First-principles data

When Al2Ba3P4 [Pnma] is calculated with r2SCAN+rVV10, the mean Bader charge on barium atoms is 1.35 e, the mean Bader charge on aluminum atoms is 2.13 e and the mean Bader charge on phosphorus atoms is -2.08 e.

When PuNiBiO6 [P-31c] is calculated with DFT-HSE06, the calculated minimum direct band gap is 2.06 eV.

We ran DFT-r2SCAN on AgCo4Hf [F-43m] and found that its absorption cross section per particle volume (C_abs/V) for a small sphere immersed in water, 400 to 700 nm is 16 μm²/μm³ and its absorption cross section per particle volume (C_abs/V) for a small sphere immersed in water, 700 to 1350 nm is 4.0 μm²/μm³.

We ran DFT-r2SCAN on FrNH2 [P21/m] and found that its occupation n_2p per N atom is 4.5, its nitrogen 2p band centre (filled states only, valence band top at zero) is -2.46 eV, its occupation n_1s per H atom is 0.4 and its hydrogen 1s band centre (filled states only, valence band top at zero) is -5.71 eV.

We ran DFT-r2SCAN on YSe3O9 [Cc] and found that its minimum Se–O interatomic distance is 1.61 Å and its minimum Y–O interatomic distance is 2.22 Å.

When GaNi2Sc [P63/mmc] is calculated with DFT-r2SCAN, the enthalpy of formation is -0.57 eV per atom.

We ran r2SCAN+U+rVV10 on ZnMnIn2Br6 [P1] and found that its minimum Zn–Br interatomic distance is 2.35 Å, its minimum Mn–Br interatomic distance is 2.45 Å and its minimum In–Br interatomic distance is 2.99 Å.

We ran DFT-r2SCAN on AlAgSc [P-62m] and found that its plasma frequency is 2.93 eV, its Fermi velocity v_F (rms) is 4.48 ×10⁵ m/s, its interconnect figure of merit ρλ is 27.3 ×10⁻¹⁶ Ω m², its lowest Drude plasma frequency is 1.24 eV, its ħω_p (max) is 4.76 eV and its product of resistivity and electron mean free path along the most favourable axis is 10.9 ×10⁻¹⁶ Ω m².